Computed values

At the HSE level, Zr₂Te(100) surface (space group C2/m, No. 12) (d_slab = 15.2 Å) shows an electronic DOS in a window of about ±0.2 eV centered on the Fermi energy of 0.551 states/eV per atom.

At the SevenNet-0 (machine-learned potential) level, the (100) surface of CoCu5Al (space group I4mm) (6.5 Å film) shows a specific surface energy of 1.62 J/m².

According to r2SCAN+rVV10, Mg₄NiO₅(100) surface (space group C2/m, No. 12) (d_slab = 8.6 Å) has a calculated band-gap energy of 0.00 eV.

According to r²SCAN, neutral antisite rhodium on the aluminum sublattice (next to 5 Al, 4 Rh, 4 Ru and 1 Ta) in TaRu₂RhAl₂ (space group P4mm, No. 99) (48-atom host supercell, chemical potentials taken from the elemental phases) (remark: doubtful) has a defect formation energy of 2.35 eV.

At the HSE level, the (010) surface of K4ThO4 (space group C2/m) (5.6 Å film) shows an ionization energy of 2.97 eV.

At the r²SCAN level, gallium substituting for cobalt (next to 4 Co, 4 Pd and 4 Pt) in Co₄Pt₃Pd (space group P4/mmm, No. 123) (dopant: Ga, 6.25%) shows an electronic DOS in a window of about ±0.4 eV centered on the Fermi energy of 0.790 states/eV per atom, a degree of spin polarisation around EF of -61.74 %, a net spin magnetization integrated over the cell of 36.36 μB and a maximum local spin moment of 2.220 μB.

According to r2SCAN+rVV10, a two-dimensional structure of 2H-tungsten(IV) telluride (space group P6₃/mmc, No. 194) (2-layer slab) has an E_vac − E_CBM of 3.73 eV.

When SiO2 (phase not stated) is measured, the band gap is 9.0 eV (300 K). According to DSH, SiO₂ (silicon(IV) oxide) (space group C2, No. 5) has a calculated largest energy gap near the Fermi level of 11.18 eV and a calculated HOMO-LUMO energy gap ΔEHL of 11.18 eV.

According to SevenNet-0 (machine-learned potential), ordered MnCo₄Al₀.₅In₂.₅ (space group P2/m, No. 10) has a bulk modulus B0 of 144 GPa.

At the GGA-PBEsol level, Fe₂Pt₄Pd₃(001) surface (space group C2/m, No. 12) (d_slab = 15.4 Å) shows a magnetic moment of 0.92 Bohr magnetons per atom.

At the mBEEF level, a neutral niobium vacancy defect (site 1 of 3) in ordered Ta₀.₅Nb₁.₅C (space group Pmn2₁, No. 31) (24-atom host supercell, chemical potentials taken from the elemental phases) (remark: doubtful: it includes the strain energy of another functional's geometry) shows a defect formation energy of 4.89 eV.

At the r²SCAN level, Sc₆Au₅Ga (space group C2/m, No. 12) shows an electronic DOS in a window of about ±0.4 eV centered on the Fermi energy of 0.666 states/eV per atom.

According to r2SCAN+D3(BJ), a two-dimensional structure of ordered PtS₀.₅Se₁.₅ (space group Cm, No. 8) (layer number N = 1) has a nearest-neighbor distance averaged over all atoms of 2.457 angstrom, a thickness t measured between outermost atomic centres of 2.814 angstrom, a cell parameter a of 3.644 angstrom and a lattice constant b of 12.62 angstrom.

According to HSE12s, a (100) film of TlCu3Se2 (about 14 Å thick, with Te for the outermost Se) has a calculated band-gap energy of 0.00 eV.

At the GGA-PBEsol level, potassium substituting for lanthanum in BaLaAl₂O₆ (space group Fm3̄m, No. 225) (on 1 of 4 sublattice sites) (remark: doubtful: the average over energy may be far from the value at the Fermi level itself, and can even change the other way) shows an electronic DOS in a window of about ±0.4 eV centered on the Fermi energy of 0.689 states/eV per atom.

At the HSE06+D3 level, BiSb₃Se₄Te₂ (space group Cm, No. 8) shows a cell volume per atom of 29.6 Å³/atom.

At the r²SCAN level, a (100)-oriented film of Pt₂ZnGa₂ (thickness ≈ 14 Å, indices referred to the ordered cell, Al substituted for the outermost Ga) shows a work function φ of 4.80 eV.

At the HSE level, the (101̄1) surface plane of KCaBr₃ (potassium calcium bromide) (space group R3̄, No. 148) (d_slab = 12.5 Å) shows a specific surface energy of 0.21 J/m².

According to HSE, Cu3AgO4 (space group Fmmm) has a polycrystalline longitudinal sound velocity of 5.033 km/s, a speed of sound (shear waves, polycrystal) of 1.668 km/s and a Debye temperature derived from elastic moduli of 247.5 K.

At the GGA-PBEsol level, Pt₃Ag₇(110) surface (space group Pmm2, No. 25) (d_slab = 4.6 Å) (remark: doubtful) shows an electronic DOS in a window of about ±0.2 eV centered on the Fermi energy of 0.747 states/eV per atom.

At the r²SCAN level, arsenic substituting for antimony in half-Heusler LuPtSb (on 1 of 8 sublattice sites) shows a ΔE_sub of 0.36 eV.

According to PBEsol+DMFT, CrNbCN (space group R3m) has a largest paramagnetic-state d-shell local moment at long times of 1.653 μB and a largest instantaneous d-shell magnetic moment of 2.407 μB.

According to r²SCAN, neutral oxygen in an interstitial position in Ba₄Au₃Al (space group Pmm2, No. 25) (32-site supercell) has a largest host-atom relaxation distance of 0.178 angstrom.

According to r²SCAN, zinc substituting for cobalt (next to 6 Co, 3 Fe and 3 Ni) in Fe₃Co₃Ni₄ (space group P3m1, No. 156) (dopant: Zn, 16.7%) has an electronic DOS in a window of about ±0.4 eV centered on the Fermi energy of 0.768 states/eV per atom, a degree of spin polarisation around EF of -62.99 %, a net spin magnetization integrated over the cell of 30.54 μB and a maximum local spin moment of 2.841 μB.

According to r²SCAN, Ti₃Ru(110) surface (space group P4/mmm, No. 123) (d_slab = 4.3 Å) has a nearest-neighbor distance averaged over all atoms of 2.510 angstrom, a separation of the film's two opposite outermost atomic planes of 2.004 angstrom and a shortest interatomic contact of 2.463 angstrom.

At the DFT-LDA level, a neutral H interstitial in Hf2Se3 (space group R-3) (30-atom cell, Se-rich) (remark: doubtful: it includes the strain energy of another functional's geometry) shows a defect formation energy of -0.20 eV.

According to MACE-MPA-0 (machine-learned potential), a neutral yttrium vacancy defect (site 1 of 3) in LaY₃O₆ (space group R3, No. 146) (30-atom host supercell, chemical potentials taken from the elemental phases) has a defect formation energy of 11.90 eV.

At the r2SCAN+D3(BJ) level, a two-dimensional structure of PdF₄ (palladium(IV) fluoride) (space group Cmce, No. 64) (2-layer slab) shows a work function φ of 9.59 eV.

At the AM05 level, tungsten substituting for copper (site 2 of 2) in Cu₃AsSe₄ (space group I4̄2m, No. 121) (on 1 of 12 sublattice sites) shows an electronic DOS in a window of about ±0.4 eV centered on the Fermi energy of 0.395 states/eV per atom.

At the rVV10 level, ordered TlO₃Br₀.₅Cl₀.₅ (space group R3m, No. 160) shows a hole effective mass mh* harmonically averaged over directions of 1.486 m0.

According to GGA-PBEsol, CdBiSb (space group P3m1, No. 156) has a lowest zone-centre optic mode frequency (negative when imaginary) of 65.20 cm⁻¹.

At the MS0 level, neutral copper in an interstitial position in CsKAgSb (space group Ama2, No. 40) (32-site supercell) shows a calculated largest energy gap near the Fermi level of 1.272 eV and a calculated HOMO-LUMO energy gap ΔEHL of 0.000 eV.